Computed values

r²SCAN-D4/SMD//B3LYP-D4 predicts that Si-Si bond cleavage in Si(SiH3)2(OH)-SiH3 (a cluster model of silicon) by HF in aqueous solution (no further explicit waters, etchant at 1 mol/L, direct path with no adduct) (remark: this method missed its lab check) has a Gibbs energy of the reactant complex relative to the separated reactants (25 °C) of 1.9 kJ/mol, a Gibbs energy of the transition state relative to the separated reactants (Si-F forms, Si-Si breaks and H transfer, 25 °C) of 146.3 kJ/mol and a Gibbs energy of the product complex relative to the separated reactants (25 °C) of -99.0 kJ/mol.
optB88-vdW//rev-vdW-DF2 gives the reaction 5 Nb(CH3O)5(g) + 3 SiHCl3(g) → Nb5Si3(s) + 25 CO(g) + 69/2 H2(g) + 9 HCl(g) (remark: this method missed its lab check, putting depositions too far uphill) an electronic reaction energy of 57.85 eV, a reaction free energy with each gas at 1 bar (200 °C) of 10.79 eV, a reaction free energy with each gas at 1 bar (300 °C) of 2.93 eV and a reaction free energy with each gas at 1 bar (400 °C) of -4.98 eV.
PBE0-D3(BJ)/SMD//B3LYP-D4 with no outer waters and a literature proton hydration energy gives the aqueous half-reaction [Cu(HS)(H2O)4]⁺ + e⁻ ⇌ [Cu(HS)(H2O)] + 3 H2O (ligand, in any protonation state: sulfide) (remark: the same calculation in ωB97M-V/SMD missed its lab check; the method's mean absolute error on like measurements is 0.38 V) a standard reduction potential vs SHE of 0.75 V.
HSE06 gives the F_{O}–N_{O} center in tetragonal germanium dioxide (ground-state structure at each charge state q) (remark: the supercell may bias an open shell's anisotropy; not checked against measurements) a change in formation energy at a hydrostatic volume change of -1.5% (charge +1, Fermi level at the valence band top) of 87 meV, a change in formation energy at a hydrostatic volume change of +1.5% (charge +1, Fermi level at the valence band top) of -88 meV, a change in formation energy at -2% biaxial strain in the (001) plane (charge +1, Fermi level at the valence band top) of 113 meV, a change in formation energy at +2% biaxial strain in the (001) plane (charge +1, Fermi level at the valence band top) of -132 meV, a change in formation energy at -1% strain under uniaxial stress along [100] (charge +1, Fermi level at the valence band top) of 9 meV and a change in formation energy at +1% strain under uniaxial stress along [100] (charge +1, Fermi level at the valence band top) of -24 meV.
ωB97M-V//ωB97X-D3(BJ) gives the gas-phase dissociation RuEt(CO)2⁺ → RuEt(CO) + CO⁺ (remark: not checked against measurements) a dissociation energy at 0 K of 8.96 eV.
PBEsol ΔSCF on r²SCAN+rVV10 geometries gives a surface Ir atom (bonded to O and 9 Ir, and to Co of the adsorbate; 1.1 Å below the adsorbate-free surface's top heavy atom) beside reacted CoCp(CO)2 (split into C6H5CoO (on Ir) and CO (on Ir)) on Ir(111) with one fcc-bound O atom per four top-layer Ir atoms (2×2 periodicity) (adsorbate coverage of 0.98 per nm²) (remark: its lab check passed, but had no case like this; other products may be lower) a core-level Ir 4f7/2 binding energy (from the Fermi level, calibrated to one measured line) of 60.85 eV and a core-level Ir 4f7/2 binding-energy shift (relative to the substrate's own line) of 0.04 eV.
LAK on r²SCAN geometries predicts that an O atom (bonded to 3 In; 3.78 Å from the defect) at an O vacancy (charge +2; the missing O was bonded to 2 In and 1 Ga; nearest metals In at 2.0 Å, In at 2.4 Å, Ga at 2.6 Å, Ga at 3.0 Å and Ga at 3.4 Å) in amorphous mixed oxide of indium, gallium and zinc in the atomic proportions 3:2:1 (remark: such values missed their lab check; a learned potential made the glass) has a quadrupole coupling C_Q of ¹⁷O of 4.63 MHz.
LAK on r²SCAN geometries predicts that a Ga atom (bonded to 5 O; 3.99 Å from the defect) at interstitial H (charge +1; as a hydroxyl; nearest metals Ga at 2.3 Å, Zn at 2.5 Å, Ga at 2.5 Å, Ga at 2.5 Å and Zn at 2.8 Å) in amorphous In-Ga-Zn oxide (In:Ga:Zn = 1:4:1) (remark: such values missed their lab check; a learned potential made the glass) has a quadrupole coupling C_Q of ⁷¹Ga of -17.0 MHz.
HSE06 gives F on C's site in 4H-SiC (space group P63mc) (4H polytype, hexagonal (h) C site, neutral, 1 unpaired electron, F relaxed off the site) (remark: from a small supercell, whose images affect the defect strongly; rough, as a distortion around the defect is nearly unstable) an on-site force constant of F (softest direction) of 2.3 eV/Å², an on-site force constant of F (intermediate direction) of 6.4 eV/Å² and an on-site force constant of F (stiffest direction) of 19.7 eV/Å².
PBE0-D3(BJ)//ωB97X-D3(BJ) gives the gas-phase dissociative ionization e⁻ + MoOCl(OEt) → MoOCl + OEt⁺ (rearranged) + 2 e⁻ (remark: not checked against measurements) a thermochemical threshold energy at 0 K of 10.37 eV.
r²SCAN+rVV10 on rescaled rev-vdW-DF2 geometries predicts that Mg in place of one Mo atom in the top plane of the Mo(110) surface (remark: the same calculation in rev-vdW-DF2 missed its lab check on pure metals) has a substitution energy (Mg taken from solid Mg, Mo returned to solid Mo) of -0.44 eV and a segregation energy (from the like site 4.4 Å deep, negative if this site is favored) of -1.25 eV.
scalar-relativistic r²SCAN gives the tungsten–iridium neutral-atom pair in isolation (state: lowest found, ratio: interaction energy / unscreened nuclear repulsion energy) (remark: not checked against measurements) a screening function (0.45 Å apart) of 0.0412, a screening function (0.5 Å apart) of 0.0322, a screening function (0.6 Å apart) of 0.0195, a screening function (0.7 Å apart) of 0.0124, a screening function (0.8 Å apart) of 0.00803 and a screening function (0.9 Å apart) of 0.00526.